First-principles data

- Si-I, complex formed by a Se substitutional and an Au substitutional (SeSi–AuSi), charge 0, spin 1/2, about Cs symmetry, nucleus: Si with 4 Si at 2.36 to 2.37 Å, 5.9 Å from the atom with the most spin, mean of 2 alike: r²SCAN on HSE06 geometries (remark: sensitive to the k-mesh; the isotropic part lacks core polarization) ²⁹Si isotropic hyperfine coupling constant -35.5 MHz, anisotropic part b of the silicon-29 hyperfine interaction (where A∥ = a + 2b) -4.45 MHz
- 4H-SiC, complex formed by vanadium replacing Si and P replacing Si, 4H polytype, charge +1, spin 1/2, on the quasi-cubic site of Si and the quasi-cubic site of Si, about C1 symmetry, nucleus: Si with 4 C at 1.87 to 1.89 Å, 3.15 Å from the atom with the most spin: hybrid DFT (HSE06) (remark: the isotropic part lacks core polarization) ²⁹Si isotropic hyperfine coupling constant -27.9 MHz, anisotropic part b of the silicon-29 hyperfine interaction (where A∥ = a + 2b) -1.90 MHz